Computed values

Formula & Space group & Case & Functional & Remark & IP [eV] \\
\hline
LuInO3 & Pnma & (001) surface, 10.8 Å film & GGA-PBEsol & - & 5.91 \\
ordered W$_{0.2}$Mo$_{0.8}$S$_{0.8}$Se$_{1.2}$ & - & ultrathin sheet & LDA & doubtful & 6.01 \\